First-principles data

[an NMR calculation (GIPAW in r2SCAN-L, calibrated on measured shifts)] Rh2Ba3F12 in Pn-3m, no. 224, element: F: ⟨δ(¹⁹F)⟩ = -362 ppm
[HSE06 hybrid DFT] Ti2InLaO6 in Fm-3m, no. 225: formation enthalpy = -2.81 eV atom⁻¹
[r2SCAN meta-GGA] YPtRh2O6 in Cmmm: density = 8.30 g/cm³, ΔE vs. competing phases = 16 meV per atom, cohesive energy of the solid = 5.39 eV atom⁻¹, density of states at the Fermi level = 0.40 per eV per atom
[HSE06 hybrid DFT] CdHg5S6 in Cm, no. 8: calculated smallest direct gap = 0.63 eV, density = 6.99 g/cm³, ΔE vs. competing phases = 1 meV per atom
[r2SCAN meta-GGA] Ag3SO4 in P-3m1, no. 164: net spin moment = 0.00 μB per atom
[TASK] GaSiS in R-3m, no. 166: calculated TASK lowest direct band gap minus fundamental band gap = 0.01 eV
[r2SCAN+rVV10] BiAlCdTe in R3m, no. 160: net spin moment = 0.00 μB per atom
[RPBE against the same mixture relaxed again] TiZr5N6 in P-3m1, no. 164, compare: mixture: energy above the competing-phase mixture (RPBE) = 26 meV per atom